Simulation summary

At the DFT-r2SCAN level, decohesion between adjacent (0001) planes in silicon(IV) oxide in #152 (α-quartz structure, cut between atomic planes 0.54 Å apart, with O outermost on both sides, reconstructed in a cell of 4.91 × 8.51 Å) (remark: not checked against measurements; may depend on the slab's thickness; the slab may have begun to change phase, so it may depend on the thickness) shows a work of cleavage into two relaxed surfaces with the energetically most favourable structure found at the r2SCAN level of 1.162 J/m².
At the HSE06 on r2SCAN geometries level, an O atom (bonded to 3 In and 1 Zn; 3.37 Å from the defect) at an O vacancy holding two H (charge 0; as two H on metals; the missing O was bonded to 2 In and 1 Ga; nearest metals Ga at 1.9 Å, In at 2.0 Å, In at 2.5 Å, Zn at 3.1 Å and Ga at 3.4 Å) in a-InGaZnO₄ (cooling rate 3 K/ps) (remark: such values missed their lab check; a learned potential made the glass) shows a ¹⁷O NMR quadrupolar coupling parameter C_Q of 2.74 MHz.